| Crystal | Space group | Case | Theory | Remark | Result |
|---|---|---|---|---|---|
| Ba4 O6 Pt1 | R-3c, no. 167 | - | r2SCAN | - | theoretical min. direct gap 2.30 eV; theoretical E_g^SOC 2.22 eV |
| hexagonal indium manganite | P63cm, no. 185 | - | r2SCAN+U | - | atomic volume 11.6 Å³/atom |
| Cu2 F2 Na2 O7 P2 | C2/c, no. 15 | - | PBEsol+U | - | electronic contribution to the dielectric constant 2.89; ionic dielectric constant 4.98; refr. index 1.70; linear birefringence 0.064; sub-bandgap reflectance 0.067; electronic part of the polarisability (α_el) 16.3 Å³ per formula unit |
| B1 Dy1 Pt3 | P4mm, no. 99 | p-type conduction | r2SCAN + SOC | The undoped crystal's own electrons and holes change the coefficient by 10 μV/K or more up to 10²¹ per cm³ at 300 K, up to 10²¹ at 600 K and up to 10²¹ at 900 K, and the second set's often at heavier doping and lower temperature too. Those values, of which some even have their sign reversed, hang on the overlap, and on giving electrons and holes the same relaxation time. r2SCAN can close a real gap. In the DFT code and without spin-orbit coupling, HSE06 gives these bands no gap | S (300 K, doping 1e+18 cm⁻³) -1 uV/K; S (300 K, doping 1e+19 cm⁻³) -1 uV/K; S (300 K, doping 1e+20 cm⁻³) 0 uV/K; S (300 K, doping 1e+21 cm⁻³) 2 uV/K |